Formula & Symmetry & Functional & Remark & Result & experimental value \\
\hline
Li$_2$MgSbH & P4/mmm & hybrid DFT (HSE06) & - & density 3.49 g/cm³; energy above competing phases 58 meV/atom & - \\
Y$_3$GaS$_6$ & Cmc2$_1$ & DFT (r2SCAN) & without LO-TO splitting & top optical phonon 374 cm⁻¹ & - \\
Si2ON2 & Cc & DFT (r2SCAN) & - & energy of formation -1.76 eV per atom & Si2ON2 (sinoite, Cmc21): formation enthalpy = -887.5 kJ/mol (298.15 K) \\
Sc$_2$CuBe$_3$ & R-3m & DFT (r2SCAN) & - & net moment 0.00 μB per atom & - \\
InSiTe$_3$ & R-3 & r2SCAN, of the electrons alone, at long wavelengths & - & birefringence 0.649; refractive index 3.295 & - \\
NbSn$_2$ & Fddd & r2SCAN+rVV10 & - & width of the hyperbolic range of photon energy 0.00 eV; chroma C* 2; lightness L* 76; redness a* 0.00; yellowness b* 2; least plasma energy over polarisations 3.01 eV & - \\
ThNiC2 & Amm2 & DFT (r2SCAN) & - & density 9.75 g/cm³; cohesive energy 6.77 eV/atom; states at Fermi level 0.343 per eV per atom & - \\
Sr$_3$Mn$_4$Hg$_2$P$_6$ & C2/m & r2SCAN+rVV10 & - & volume 21.0 Å³ per atom & - \\